DFT results

r²SCAN predicts that AsRhTe in P213 has an occupied Rh d-band center of -2.67 eV. r²SCAN gives ReRhTa2 in Fm-3m an occupied Rh d-band center of -3.77 eV.